Within r2SCAN, SSb4Se7Si in R3m, no. 160 is found to have a heat of formation of -0.32 eV atom⁻¹.